Calculated properties

r²SCAN+rVV10 gives Ba$_{2}$InO$_{3}$F [P4/nmm] a rigidity modulus of 39 GPa and a Young's modulus E of 102 GPa.
r2SCAN gives Zr$_{2}$Cd (103) [I4/mmm] a surface energy γ of 1.51 J m⁻².